Calculated properties

| Crystal | Symmetry | Case | Theory | Result |
|---|---|---|---|---|
| rhombohedral Al4C3 | R-3m | +3.6% shear strain between [0001] and [11-20] | LDA | E(ε) − E(0) 5.054 meV per atom; shear stress 4.067 GPa |
| Sn$_{7}$Pd$_{5}$ | #107 | -1.5% axial strain in the [100] direction | PBEsol | mean atomic volume 21 Å³ per atom |